Computed values

- amorphous In-Zn mixed oxide with a molar In-to-Zn ratio of 5:1, In atom (bonded to 5 O; 3.63 Å from the defect) at an O vacancy holding two H (charge 0; as two H on metals; the missing O was bonded to 3 In; nearest metals In at 2.0 Å, In at 2.3 Å, In at 2.5 Å, Zn at 2.9 Å and In at 3.4 Å): r2SCAN (remark: such values missed their lab check, which had only other elements; a learned potential made the glass) quadrupole coupling C_Q of ¹¹⁵In -112 MHz, field-gradient asymmetry η 0.71
- amorphous In-Ga mixed oxide with a molar In-to-Ga ratio of 1:2, In atom (bonded to 6 O at 2.00 to 2.61 Å), undefected host, quenched structure no. 7: HSE06 on r²SCAN geometries (remark: such values missed their lab check, which had only other elements; a learned potential made the glass) quadrupole coupling C_Q of ¹¹⁵In -371 MHz
- In-Ga-Zn oxide (amorphous, 2:1:1 metal atomic ratio), In atom (bonded to 5 O; 2.14 Å from the defect) at an O vacancy (charge +2; the missing O was bonded to 2 In, 1 Ga and 1 Zn; nearest metals In at 2.1 Å, Ga at 2.4 Å, In at 2.7 Å, Zn at 2.7 Å and In at 3.5 Å): HSE06 on r²SCAN geometries (remark: such values missed their lab check, which had only other elements; a learned potential made the glass) quadrupole coupling C_Q of ¹¹⁵In 149 MHz
- amorphous In-Ga mixed oxide with a molar In-to-Ga ratio of 2:1, In atom (bonded to 5 O; 3.71 Å from the defect) at an O vacancy (charge +2; the missing O was bonded to 1 In and 2 Ga; nearest metals Ga at 2.1 Å, Ga at 2.2 Å, In at 2.3 Å, Ga at 3.2 Å and In at 3.5 Å): LAK on r²SCAN geometries (remark: such values missed their lab check, which had only other elements; a learned potential made the glass) quadrupole coupling C_Q of ¹¹⁵In -178 MHz